Calculated properties

## Ag2Au [I4/mmm], +3% biaxial strain in the (001) plane, other dimensions held
SCAN results
density of states N(E) averaged over approximately E_F ± 0.2 eV: 0.272 states/eV per atom
average Fermi velocity: 11.94 10⁵ m/s
E_strained − E_unstrained: 21.64 meV per atom
avg. in-plane stress (+ = tension): 6.387 GPa